bare (001) surface of the monoclinic polymorph of HfO$_2$, ordered monolayer of the sulfonic acid C6H6O3S (R-SO3H → RSO3* + H*, R = phenyl, H* on a surface anion), 2.53 molecules per nm², 2 per cell by rev-vdW-DF2 (remark: this kind of calculation missed its lab check; includes a rearrangement of the surface) => SAM thickness (uncoated surface's top atom to molecules' top atom, H atoms excluded) 4.2 angstrom